DFT results

Crystal	Symmetry	Case	Theory	Remark	Total magnetic moment per cell [μB]	Maximum site-projected spin moment [μB]
NaLiSiH₆	P312, No. 149	neutral antisite sodium on the silicon sublattice, simulation box of 72 atoms	HSE06 hybrid DFT	doubtful	0.257	0.015